the aqueous cleavage of the Si-O bond of Si(C(CH3)3)(OH)2-OSiH3 (a cluster model of a low-k film or a silane's monolayer) by H3PO4, 3 further explicit waters, etchant at 1 mol/L, an alternative to the lowest path found, associative path; LC-ωPBE-D3(BJ)/SMD//B3LYP-D4 (remark: this method missed its lab check); Gibbs free energy barrier at 25 °C (largest rise from the reactants or any preceding minimum) 98.6 kJ/mol
wet-etch step in which HF in water breaks the Ti-O bond of the TiO2 cluster model Ti(OH)3-OTi(OH)3, explicit solvation by 2 further H2O, 1 mol dm⁻³ etchant, mechanism in which the metal first coordinates the new ligand; r²SCAN-D4/SMD//B3LYP-D4 (remark: this method missed its lab check; the metal has fewer neighbors than in many solids, so may react far more easily than its film; the metal may hold too few waters; ωB97M-V's barriers on metals are below measured ones; forms with a further bridge, which can be much lower, were left out); Gibbs free energy barrier at 25 °C (largest rise from the reactants or any preceding minimum) 57.1 kJ/mol; base-10 logarithm of the per-bond Eyring rate in s⁻¹ at 25 °C and an etchant concentration of 1 mol L⁻¹ 2.8
SiF3-NHSiH3 + H3PO4 reaction in water (Si–N bond breaking, silicon nitride cluster model), extra explicit waters: 2, etchant: 1 M, mechanism: associative; PBE0-D3(BJ)/SMD//B3LYP-D4 (remark: this method missed its lab check; rough, as its top isn't a saddle; ωB97M-V's Si-N barriers are far below those from measured etch rates); overall free-energy barrier ΔG‡ (25 °C, largest climb from the reactants or any earlier minimum, even an off-pathway one) 41.6 kJ/mol; base-10 logarithm of the per-bond Eyring rate in s⁻¹ at 25 °C and an etchant concentration of 1 mol L⁻¹ 5.5
aqueous oxidation of an edge SiF2-Si linkage in an H-terminated 10-atom Si cluster that represents the (100) surface, by H2O2 in the presence of the F⁻ ion, stepwise oxidation, alternative to the lowest path found, 3 added explicit waters, 1 M preassembled etchant; ωB97M-V/C-PCM//B3LYP-D4 (remark: this method missed its lab check; the vibrations don't confirm a saddle); Gibbs free energy barrier at 25 °C (largest rise from the reactants or any preceding minimum) 71.4 kJ/mol